Simulation summary

- Ti2O2F (space group C2/c): r²SCAN magnetization M 0.00 μ_B/atom